Computed values

crystal, system, functional, remark, result
free-standing (001) slab of monoclinic (P21/c) HfO2 with 6 cation layers, with 1 HF taken up on each face per 26 Å² cell, one-shot HSE06 on r2SCAN+rVV10 orbitals and geometries, not checked against measurements, "surface energy γ (mean of both faces, relative to the crystal and free HF at 0 K) 0.18 J/m2; relative energy (references: bulk monoclinic P21/c and free HF, 0 K) 48.8 meV per cation; ΔE_ads per HF vs. the bare slab (exothermic if negative) -2.367 eV"
isolated slab with 7 metal-atom layers built from bulk P42/nmc ZrO2 in the (112) orientation, "indexed on a 3.6 × 3.6 × 5.2 Å cell, bare", r2SCAN+rVV10, not checked against measurements, surface energy γ (mean of both faces) 1.90 J/m2; ΔE vs. bulk monoclinic (P21/c) 686.1 meV per cation; energy of the uncleaved crystal above the bulk monoclinic phase (space group P21/c) 60.9 meV per cation; absolute value of the vacuum-level discontinuity across the film 0.00 eV